According to RPBE ΔSCF on r2SCAN+rVV10 geometries, a surface Co atom (bonded to 9 Co, and to O of the adsorbate; 0.2 Å above the adsorbate-free surface's top heavy atom) beside intact adsorbed HCOOH on clean (0001) surface of cobalt (adsorption density 1.19 nm⁻²) (remark: about the mean of a spin-split line) has a core-level Co 2p3/2 binding-energy shift (relative to the substrate's own line) of -0.14 eV.
At the r2SCAN ΔSCF on r2SCAN+rVV10 geometries level, a surface Co atom (bonded to 7 Si, and to C of the adsorbate; 0.5 Å below the adsorbate-free surface's top heavy atom) beside reacted HCOOH (split into OH (on Si) and CHO (on Co and Si)) on clean CoSi2(111) surface with Si–Co–Si trilayer termination (adsorption density 0.91 nm⁻²) (remark: its lab check passed, but had no case like this; other products may be lower) shows a core-level Co 2p3/2 binding-energy shift (relative to the substrate's own line) of 0.43 eV, an initial-state part of the Co 2p3/2 shift (relative to the substrate's own line) of 0.46 eV and a final-state (screening) part of the Co 2p3/2 shift (relative to the substrate's own line) of -0.03 eV.